Mn2Fe5Al [I4/mmm], (100) surface, 3.9 Å film
functional: DFT (r2SCAN)
magnetic moment: 2.72 μ_B/atom